## GaBa2SbO6 (Fm-3m, #225)
hybrid DFT (HSE06) results
conduction-band effective mass: 0.19 m₀

## PbZrCaO5 (P-1, #2)
DFT (LDA) results
conduction-band effective mass: 0.44 m₀

## BaCsAs (P4/nmm, #129)
DFT (r2SCAN) results
conduction-band effective mass: 0.28 m₀

## CuCsFr3Br3 (Amm2, #38)
DFT (PBEsol) results
conduction-band effective mass: 0.56 m₀

## Zr2CaSrO6 (Imm2, #44)
DFT (PBEsol) results
conduction-band effective mass: 0.71 m₀

## Ag3LiGe2O6 (P21, #4)
r2SCAN+D3(BJ) results
conduction-band effective mass: 0.40 m₀

## Rb2Zn2OSe2 (C2/m)
DFT (LDA) results
conduction-band effective mass: 0.20 m₀

## Zn2CdMgTe4 (R3m, #160)
DFT (r2SCAN) results
conduction-band effective mass: 0.12 m₀

## PbCd2Te3 (Imm2)
N12 results
conduction-band effective mass: 0.27 m₀

## SnSc2MgO6 (R3, #146)
SCAN+rVV10 results
conduction-band effective mass: 0.55 m₀

## CdBeSSe (R3m, #160)
DFT (r2SCAN) results
conduction-band effective mass: 0.19 m₀

## Zr2Ag4Se3S3 (Cm, #8)
hybrid DFT (HSE06) results
conduction-band effective mass: 0.86 m₀